Calculated properties

Calculations on the orthorhombic Sc2S3(001)/tetragonal CaGeN2(100) heterojunction with r²SCAN+rVV10 with HSE06 band edges yield an E_v(film) - E_v(substrate) of 0.373 eV and an E_c(film) - E_c(substrate) of -1.70 eV.

With r²SCAN+rVV10, we obtain for trigonal La2O3(01-11) on trigonal Ge2Sb2Te5(0001) a work of interfacial separation of 0.373 J/m2, a minimum atom–atom distance between film and substrate of 3.09 Å and an interface dipole Δ of -0.274 eV.